Within DFT-r2SCAN, BaTiS3 (Cc) is found to have an absolute value of the nuclear quadrupole coupling constant of titanium of 16.1 MHz and a position of the highest-frequency peak in the titanium NQR spectrum of 3.20 MHz.
Ta2Nb6V (P-1) was studied in DFT-r2SCAN, where its absolute value of the nuclear quadrupole coupling constant of vanadium equals 0.537 MHz and its position of the highest-frequency peak in the vanadium NQR spectrum equals 0.114 MHz.
KBa3NpS6 (R-3c, No. 167) was studied in r2SCAN+rVV10, where its absolute value of the nuclear quadrupole coupling constant of barium equals 42.8 MHz, its position of the highest-frequency peak in the barium NQR spectrum equals 21.6 MHz, its principal EFG component Vzz at the S site equals -1.11 ×10²¹ V/m², its S quadrupolar asymmetry parameter ηQ equals 0.80, its absolute value of the nuclear quadrupole coupling constant of sulfur equals 1.87 MHz and its position of the highest-frequency peak in the sulfur NQR spectrum equals 1.03 MHz.
Within DFT-r2SCAN, Ba2Pd6BP (R-3m) is found to have an absolute value of the nuclear quadrupole coupling constant of boron of 0.578 MHz, a position of the highest-frequency peak in the boron NQR spectrum of 0.289 MHz, a principal EFG component Vzz at the P site of -0.76 ×10²¹ V/m² and a P quadrupolar asymmetry parameter ηQ of 0.00.
Li2NiZrO4 (I-4m2, No. 119) was studied in r2SCAN+U, where its absolute value of the nuclear quadrupole coupling constant of zirconium equals 30.3 MHz and its position of the highest-frequency peak in the zirconium NQR spectrum equals 9.10 MHz.
HfGeSe (P4/nmm, No. 129) was studied in DFT-r2SCAN, where its absolute value of the nuclear quadrupole coupling constant of germanium equals 68.5 MHz, its position of the highest-frequency peak in the germanium NQR spectrum equals 11.4 MHz, its principal EFG component Vzz at the Se site equals -3.57 ×10²¹ V/m² and its Se quadrupolar asymmetry parameter ηQ equals 0.00.
ordered NaAlSe1.5S0.5 (C2, No. 5) was studied in r2SCAN+rVV10, where its absolute value of the nuclear quadrupole coupling constant of aluminum equals 4.58 MHz, its position of the highest-frequency peak in the aluminum NQR spectrum equals 1.34 MHz, its principal EFG component Vzz at the S site equals 6.34 ×10²¹ V/m², its S quadrupolar asymmetry parameter ηQ equals 0.84, its absolute value of the nuclear quadrupole coupling constant of sulfur equals 10.6 MHz and its position of the highest-frequency peak in the sulfur NQR spectrum equals 5.92 MHz.
Within r2SCAN+rVV10, CsBiHg2Br8 (P-1, No. 2) is found to have an absolute value of the nuclear quadrupole coupling constant of bismuth of 133 MHz and a position of the highest-frequency peak in the bismuth NQR spectrum of 21.8 MHz.
KCoB4O6F3 (P2_1/c, No. 14) was studied in r2SCAN+U, where its absolute value of the nuclear quadrupole coupling constant of cobalt equals 98.6 MHz and its position of the highest-frequency peak in the cobalt NQR spectrum equals 20.9 MHz.
AlVO3 (P-1, No. 2) was studied in r2SCAN+U, where its absolute value of the nuclear quadrupole coupling constant of vanadium equals 9.10 MHz and its position of the highest-frequency peak in the vanadium NQR spectrum equals 1.87 MHz.
Within DFT-r2SCAN, EuZrSe3 (Pnma, No. 62) is found to have an absolute value of the nuclear quadrupole coupling constant of zirconium of 15.8 MHz and a position of the highest-frequency peak in the zirconium NQR spectrum of 4.61 MHz.
Within DFT-r2SCAN, CaLa3Zn4 (P4/mmm) is found to have an absolute value of the nuclear quadrupole coupling constant of zinc of 0.752 MHz and a position of the highest-frequency peak in the zinc NQR spectrum of 0.224 MHz.
Sc2ZrCo2 (C2/c, No. 15) was studied in DFT-r2SCAN, where its absolute value of the nuclear quadrupole coupling constant of zirconium equals 32.8 MHz, its position of the highest-frequency peak in the zirconium NQR spectrum equals 9.10 MHz, its principal EFG component Vzz at the Co site equals 2.56 ×10²¹ V/m², its Co quadrupolar asymmetry parameter ηQ equals 0.27, its absolute value of the nuclear quadrupole coupling constant of cobalt equals 26.0 MHz and its position of the highest-frequency peak in the cobalt NQR spectrum equals 5.53 MHz.
Within r2SCAN+rVV10, CsCaYBr6 (P-31c, No. 163) is found to have an absolute value of the nuclear quadrupole coupling constant of calcium of 0.022 MHz, a position of the highest-frequency peak in the calcium NQR spectrum of 0.005 MHz, a principal EFG component Vzz at the Y site of -0.96 ×10²¹ V/m², an Y quadrupolar asymmetry parameter ηQ of 0.00, a principal EFG component Vzz at the Br site of -6.75 ×10²¹ V/m² and a Br quadrupolar asymmetry parameter ηQ of 0.99.
Within r2SCAN+rVV10, Zn2GaF8 (P-1, No. 2) is found to have an absolute value of the nuclear quadrupole coupling constant of gallium of 19.3 MHz and a position of the highest-frequency peak in the gallium NQR spectrum of 9.64 MHz.
Cs2PdBr4 (P4/mmm) was studied in r2SCAN+rVV10, where its absolute value of the nuclear quadrupole coupling constant of bromine equals 280 MHz and its position of the highest-frequency peak in the bromine NQR spectrum equals 141 MHz.
Within r2SCAN+rVV10, Cs2La2PaSe6 (C2/m, No. 12) is found to have an absolute value of the nuclear quadrupole coupling constant of lanthanum of 28.2 MHz and a position of the highest-frequency peak in the lanthanum NQR spectrum of 6.03 MHz.
Li2CrTc3O8 (R3m, No. 160) was studied in r2SCAN+U, where its absolute value of the nuclear quadrupole coupling constant of technetium equals 30.5 MHz and its position of the highest-frequency peak in the technetium NQR spectrum equals 5.02 MHz.
Within DFT-r2SCAN, SrLaMgRuO6 (Pc) is found to have an absolute value of the nuclear quadrupole coupling constant of lanthanum of 47.8 MHz, a position of the highest-frequency peak in the lanthanum NQR spectrum of 10.0 MHz, a principal EFG component Vzz at the Mg site of 0.10 ×10²¹ V/m², a Mg quadrupolar asymmetry parameter ηQ of 0.33, an absolute value of the nuclear quadrupole coupling constant of magnesium of 0.480 MHz and a position of the highest-frequency peak in the magnesium NQR spectrum of 0.141 MHz.
CuMnHfS4 (Imma, No. 74) was studied in DFT-r2SCAN, where its absolute value of the nuclear quadrupole coupling constant of manganese equals 6.47 MHz, its position of the highest-frequency peak in the manganese NQR spectrum equals 1.94 MHz, its principal EFG component Vzz at the Hf site equals 9.87 ×10²¹ V/m², its Hf quadrupolar asymmetry parameter ηQ equals 0.49, its absolute value of the nuclear quadrupole coupling constant of hafnium equals 804 MHz and its position of the highest-frequency peak in the hafnium NQR spectrum equals 168 MHz.
HfZr6Ti2 (P6/mmm, No. 191) was studied in DFT-r2SCAN, where its absolute value of the nuclear quadrupole coupling constant of zirconium equals 26.4 MHz, its position of the highest-frequency peak in the zirconium NQR spectrum equals 7.70 MHz, its principal EFG component Vzz at the Ti site equals -1.56 ×10²¹ V/m², its Ti quadrupolar asymmetry parameter ηQ equals 0.00, its absolute value of the nuclear quadrupole coupling constant of titanium equals 9.33 MHz and its position of the highest-frequency peak in the titanium NQR spectrum equals 2.00 MHz.
Ca2MgNpO6 (P2_1/c, No. 14) was studied in r2SCAN+U, where its absolute value of the nuclear quadrupole coupling constant of magnesium equals 1.33 MHz and its position of the highest-frequency peak in the magnesium NQR spectrum equals 0.387 MHz.
B2S3 (diboron trisulfide) (R-3c, No. 167) was studied in r2SCAN+rVV10, where its absolute value of the nuclear quadrupole coupling constant of sulfur equals 19.6 MHz and its position of the highest-frequency peak in the sulfur NQR spectrum equals 9.84 MHz.
MgScO(BO3) (Pnma, No. 62) was studied in DFT-r2SCAN, where its absolute value of the nuclear quadrupole coupling constant of scandium equals 23.6 MHz, its position of the highest-frequency peak in the scandium NQR spectrum equals 4.99 MHz, its principal EFG component Vzz at the B site equals 2.84 ×10²¹ V/m², its B quadrupolar asymmetry parameter ηQ equals 0.12, its absolute value of the nuclear quadrupole coupling constant of boron equals 2.78 MHz and its position of the highest-frequency peak in the boron NQR spectrum equals 1.39 MHz.